Calculated properties

| formula | symmetry | method | result |
|---|---|---|---|
| Ag5SbS4 | Immm | r2SCAN | mean energy of the filled sulfur 3p states measured from the valence band edge -3.86 eV |
| Li3AgPu2S6 | C2/m | r2SCAN | mean energy of the filled sulfur 3p states measured from the valence band edge -2.43 eV |
| Cu2TeS3 | Cc | r2SCAN | mean energy of the filled sulfur 3p states measured from the valence band edge -3.97 eV |
| La3PoI7 | P3m1 | r2SCAN+rVV10 | mean energy of the filled iodine 5p states measured from the valence band edge -1.67 eV |
| RbKSiTeS2 | C2/m | r2SCAN+rVV10 | mean energy of the filled tellurium 5s states measured from the valence band edge -9.74 eV; n(Te 5p) per atom summed over filled states 4.9; mean energy of the filled tellurium 5p states measured from the valence band edge -0.93 eV; n(S 3p) per atom summed over filled states 4.8; mean energy of the filled sulfur 3p states measured from the valence band edge -2.38 eV |
| BaNiUS4 | P-1 | r2SCAN | mean energy of the filled uranium 5f states measured from the valence band edge -0.95 eV; n(S 3p) per atom summed over filled states 4.7; mean energy of the filled sulfur 3p states measured from the valence band edge -3.06 eV |
| CsKPaCl6 | P-31c | r2SCAN+rVV10 | mean energy of the filled protactinium 5f states measured from the valence band edge -1.62 eV; n(Cl 3p) per atom summed over filled states 5.4; mean energy of the filled chlorine 3p states measured from the valence band edge -4.03 eV |
| Cs2Ce3Br8 | P-1 | r2SCAN+U | mean energy of the filled bromine 4p states measured from the valence band edge -4.81 eV |
| Ba3Ga2Sb4 | C2/c | r2SCAN+rVV10 | mean energy of the filled antimony 5s states measured from the valence band edge -8.89 eV; n(Sb 5p) per atom summed over filled states 4.2; mean energy of the filled antimony 5p states measured from the valence band edge -1.94 eV |
| Eu2TeBr2 | R-3m | r2SCAN+rVV10 | mean energy of the filled tellurium 5p states measured from the valence band edge -3.21 eV; n(Br 4p) per atom summed over filled states 5.3; mean energy of the filled bromine 4p states measured from the valence band edge -4.73 eV |
| Ba2LuS3Br | P4/nmm | r2SCAN+rVV10 | mean energy of the filled sulfur 3p states measured from the valence band edge -1.48 eV; n(Br 4p) per atom summed over filled states 5.7; mean energy of the filled bromine 4p states measured from the valence band edge -2.70 eV |
| RbTlSn2Br6 | C2/c | r2SCAN+rVV10 | mean energy of the filled tin 5s states measured from the valence band edge -4.94 eV; n(Sn 5p) per atom summed over filled states 1.6; n(Br 4p) per atom summed over filled states 5.4; mean energy of the filled bromine 4p states measured from the valence band edge -1.97 eV |
| C4H12Cl4FeP | P63mc | r2SCAN+rVV10 | mean energy of the filled hydrogen 1s states measured from the valence band edge -4.98 eV; n(Cl 3p) per atom summed over filled states 5.6; mean energy of the filled chlorine 3p states measured from the valence band edge -1.41 eV |
| LiCdAsS4 | I-4 | r2SCAN+rVV10 | mean energy of the filled sulfur 3p states measured from the valence band edge -1.91 eV |
| Cs2NbSBr5 | I4mm | r2SCAN+rVV10 | mean energy of the filled bromine 4p states measured from the valence band edge -1.70 eV |
| RbBaPaS4 | I4mm | r2SCAN+rVV10 | mean energy of the filled protactinium 5f states measured from the valence band edge -1.30 eV; n(S 3p) per atom summed over filled states 4.7; mean energy of the filled sulfur 3p states measured from the valence band edge -1.65 eV |
| EuMnI4 | P2/m | r2SCAN+U+rVV10 | mean energy of the filled iodine 5p states measured from the valence band edge -3.86 eV |
| RbTl2ZnBr5 | I4/mcm | r2SCAN+rVV10 | mean energy of the filled zinc 3d states measured from the valence band edge -6.08 eV; n(Br 4p) per atom summed over filled states 5.5; mean energy of the filled bromine 4p states measured from the valence band edge -1.71 eV |
| MnSn2SbTe5 | Cmc21 | r2SCAN+rVV10 | mean energy of the filled antimony 5s states measured from the valence band edge -9.09 eV; n(Sb 5p) per atom summed over filled states 2.8; n(Te 5s) per atom summed over filled states 1.8; mean energy of the filled tellurium 5s states measured from the valence band edge -11.11 eV; n(Te 5p) per atom summed over filled states 4.4; mean energy of the filled tellurium 5p states measured from the valence band edge -2.60 eV |
| UI3Cl | C2/m | r2SCAN+rVV10 | mean energy of the filled chlorine 3p states measured from the valence band edge -3.02 eV |
| Ge3TeSe2 | P3m1 | r2SCAN+rVV10 | mean energy of the filled tellurium 5p states measured from the valence band edge -3.35 eV; n(Se 4p) per atom summed over filled states 4.3; mean energy of the filled selenium 4p states measured from the valence band edge -3.61 eV |
| AgCuAl2Te4 | I-42m | r2SCAN+rVV10 | mean energy of the filled tellurium 5s states measured from the valence band edge -11.76 eV; n(Te 5p) per atom summed over filled states 4.5; mean energy of the filled tellurium 5p states measured from the valence band edge -3.22 eV |
| SrHgSnS4 | Ama2 | r2SCAN+rVV10 | mean energy of the filled sulfur 3p states measured from the valence band edge -2.02 eV |
| CsRb2ScI6 | R3 | r2SCAN+rVV10 | mean energy of the filled iodine 5p states measured from the valence band edge -0.93 eV |